Calculated properties

| Crystal | Space group | System | Method | Remark | Total magnetic moment per atom [μB per atom] |
|---|---|---|---|---|---|
| KFeAsO4 | P212121 | - | PBE+U | - | 0.00 |
| LiCaCrF6 | P-31c | +6.75% shear strain between [1-100] and [0001] | DFT-HSE06 | - | 0.33 |
| BaCoCrF7 | C2/c | - | PBE+U | - | 0.00 |
| CHfNV | P4/mmm | - | LDA (VWN) | doubtful | 0.00 |